We ran DFT-r2SCAN on Y2MgAu4Zn3 (P-4m2) and found that its volume-normalized absorption cross section of a small nanosphere in water (400–700 nm) is 31 μm²/μm³ and its volume-normalized absorption cross section of a small nanosphere in water (700–1350 nm) is 3.1 μm²/μm³.
When Y3GeS2 (Immm) is calculated with DFT-r2SCAN, the volume-normalized absorption cross section of a small nanosphere in water (400–700 nm) is 15 μm²/μm³ and the volume-normalized absorption cross section of a small nanosphere in water (700–1350 nm) is 15 μm²/μm³.
When La6AsP2Te3 (C2/m) is calculated with r2SCAN+rVV10, the volume-normalized absorption cross section of a small nanosphere in water (400–700 nm) is 7.5 μm²/μm³ and the volume-normalized absorption cross section of a small nanosphere in water (700–1350 nm) is 17 μm²/μm³.
When AlAu2Sr2 (C2/c) is calculated with DFT-r2SCAN, the volume-normalized absorption cross section of a small nanosphere in water (400–700 nm) is 31 μm²/μm³ and the volume-normalized absorption cross section of a small nanosphere in water (700–1350 nm) is 4.9 μm²/μm³.
We ran DFT-r2SCAN on AlPdRuMn (F-43m) and found that its volume-normalized absorption cross section of a small nanosphere in water (400–700 nm) is 13 μm²/μm³ and its volume-normalized absorption cross section of a small nanosphere in water (700–1350 nm) is 5.5 μm²/μm³.
We ran DFT-r2SCAN on Ga3Rh4YLa2 (P-4m2) and found that its volume-normalized absorption cross section of a small nanosphere in water (400–700 nm) is 14 μm²/μm³ and its volume-normalized absorption cross section of a small nanosphere in water (700–1350 nm) is 5.5 μm²/μm³.
When Mg8Al (I4/mmm) is calculated with DFT-r2SCAN, the volume-normalized absorption cross section of a small nanosphere in water (400–700 nm) is 4.3 μm²/μm³ and the volume-normalized absorption cross section of a small nanosphere in water (700–1350 nm) is 1.3 μm²/μm³.
We ran DFT-r2SCAN on Ag3Mg (I4/mmm) and found that its volume-normalized absorption cross section of a small nanosphere in water (400–700 nm) is 31 μm²/μm³ and its volume-normalized absorption cross section of a small nanosphere in water (700–1350 nm) is 0.56 μm²/μm³.
When Ba3Ni4Ge4 (Immm) is calculated with DFT-r2SCAN, the volume-normalized absorption cross section of a small nanosphere in water (400–700 nm) is 27 μm²/μm³ and the volume-normalized absorption cross section of a small nanosphere in water (700–1350 nm) is 6.3 μm²/μm³.
We ran DFT-r2SCAN on Y2Pt4CuGe3 (P-4m2) and found that its volume-normalized absorption cross section of a small nanosphere in water (400–700 nm) is 20 μm²/μm³ and its volume-normalized absorption cross section of a small nanosphere in water (700–1350 nm) is 6.9 μm²/μm³.
When Al2Au3Cu2 (C2/m) is calculated with DFT-r2SCAN, the volume-normalized absorption cross section of a small nanosphere in water (400–700 nm) is 19 μm²/μm³ and the volume-normalized absorption cross section of a small nanosphere in water (700–1350 nm) is 3.1 μm²/μm³.
We ran DFT-r2SCAN on AuPd3Y2Si4 (P-4m2) and found that its volume-normalized absorption cross section of a small nanosphere in water (400–700 nm) is 20 μm²/μm³ and its volume-normalized absorption cross section of a small nanosphere in water (700–1350 nm) is 7.3 μm²/μm³.
When RhInSn3 (C2/m) is calculated with DFT-r2SCAN, the volume-normalized absorption cross section of a small nanosphere in water (400–700 nm) is 11 μm²/μm³ and the volume-normalized absorption cross section of a small nanosphere in water (700–1350 nm) is 3.3 μm²/μm³.
When Hf6NiBi2 (P-62m) is calculated with DFT-r2SCAN, the volume-normalized absorption cross section of a small nanosphere in water (400–700 nm) is 14 μm²/μm³ and the volume-normalized absorption cross section of a small nanosphere in water (700–1350 nm) is 4.5 μm²/μm³.
We ran DFT-r2SCAN on GaPtMnV (F-43m) and found that its volume-normalized absorption cross section of a small nanosphere in water (400–700 nm) is 11 μm²/μm³ and its volume-normalized absorption cross section of a small nanosphere in water (700–1350 nm) is 7.2 μm²/μm³.
When Ga2Zn2Au4Sc3 (P-3m1) is calculated with DFT-r2SCAN, the volume-normalized absorption cross section of a small nanosphere in water (400–700 nm) is 16 μm²/μm³ and the volume-normalized absorption cross section of a small nanosphere in water (700–1350 nm) is 5.4 μm²/μm³.
We ran DFT-r2SCAN on ordered Hf1.5Ti0.5SnC (P3m1) and found that its volume-normalized absorption cross section of a small nanosphere in water (400–700 nm) is 13 μm²/μm³ and its volume-normalized absorption cross section of a small nanosphere in water (700–1350 nm) is 6.9 μm²/μm³.
When SnGa4Ag5 (C2/m) is calculated with DFT-r2SCAN, the volume-normalized absorption cross section of a small nanosphere in water (400–700 nm) is 7.6 μm²/μm³ and the volume-normalized absorption cross section of a small nanosphere in water (700–1350 nm) is 1.5 μm²/μm³.
We ran r2SCAN+rVV10 on NbHf2Te2 (I4/mmm) and found that its volume-normalized absorption cross section of a small nanosphere in water (400–700 nm) is 11 μm²/μm³ and its volume-normalized absorption cross section of a small nanosphere in water (700–1350 nm) is 8.0 μm²/μm³.
We ran DFT-r2SCAN on CaLaNi4Ge2 (P-6m2) and found that its volume-normalized absorption cross section of a small nanosphere in water (400–700 nm) is 25 μm²/μm³ and its volume-normalized absorption cross section of a small nanosphere in water (700–1350 nm) is 6.8 μm²/μm³.
When Hf2CuGe4 (Cmcm) is calculated with DFT-r2SCAN, the volume-normalized absorption cross section of a small nanosphere in water (400–700 nm) is 12 μm²/μm³ and the volume-normalized absorption cross section of a small nanosphere in water (700–1350 nm) is 4.0 μm²/μm³.
When GaPdV6 (Pm-3) is calculated with DFT-r2SCAN, the volume-normalized absorption cross section of a small nanosphere in water (400–700 nm) is 11 μm²/μm³ and the volume-normalized absorption cross section of a small nanosphere in water (700–1350 nm) is 3.1 μm²/μm³.
When Al6CuCa (P4/mmm) is calculated with DFT-r2SCAN, the volume-normalized absorption cross section of a small nanosphere in water (400–700 nm) is 7.9 μm²/μm³ and the volume-normalized absorption cross section of a small nanosphere in water (700–1350 nm) is 4.7 μm²/μm³.
We ran DFT-r2SCAN on GaSrLi (I4/mmm) and found that its volume-normalized absorption cross section of a small nanosphere in water (400–700 nm) is 23 μm²/μm³ and its volume-normalized absorption cross section of a small nanosphere in water (700–1350 nm) is 6.2 μm²/μm³.
When CrSiSe2F (P4/mmm) is calculated with DFT-r2SCAN, the volume-normalized absorption cross section of a small nanosphere in water (400–700 nm) is 27 μm²/μm³ and the volume-normalized absorption cross section of a small nanosphere in water (700–1350 nm) is 13 μm²/μm³.
We ran DFT-r2SCAN on Zn5PtCa2 (Cmcm) and found that its volume-normalized absorption cross section of a small nanosphere in water (400–700 nm) is 20 μm²/μm³ and its volume-normalized absorption cross section of a small nanosphere in water (700–1350 nm) is 3.5 μm²/μm³.
We ran r2SCAN+rVV10 on YCaTe2 (R-3m) and found that its volume-normalized absorption cross section of a small nanosphere in water (400–700 nm) is 7.2 μm²/μm³ and its volume-normalized absorption cross section of a small nanosphere in water (700–1350 nm) is 25 μm²/μm³.
When Ga2ZnCa (Cmcm) is calculated with DFT-r2SCAN, the volume-normalized absorption cross section of a small nanosphere in water (400–700 nm) is 11 μm²/μm³ and the volume-normalized absorption cross section of a small nanosphere in water (700–1350 nm) is 4.0 μm²/μm³.
We ran DFT-r2SCAN on Cu2Pd2Sc (C2/m) and found that its volume-normalized absorption cross section of a small nanosphere in water (400–700 nm) is 16 μm²/μm³ and its volume-normalized absorption cross section of a small nanosphere in water (700–1350 nm) is 7.0 μm²/μm³.
We ran DFT-r2SCAN on Sn2Rh2Ca (P4/nmm) and found that its volume-normalized absorption cross section of a small nanosphere in water (400–700 nm) is 28 μm²/μm³ and its volume-normalized absorption cross section of a small nanosphere in water (700–1350 nm) is 5.1 μm²/μm³.
When Ta2C (Pnnm) is calculated with DFT-r2SCAN, the volume-normalized absorption cross section of a small nanosphere in water (400–700 nm) is 13 μm²/μm³ and the volume-normalized absorption cross section of a small nanosphere in water (700–1350 nm) is 5.0 μm²/μm³.
When Zn2Pd2Zr (C2/m) is calculated with DFT-r2SCAN, the volume-normalized absorption cross section of a small nanosphere in water (400–700 nm) is 16 μm²/μm³ and the volume-normalized absorption cross section of a small nanosphere in water (700–1350 nm) is 4.6 μm²/μm³.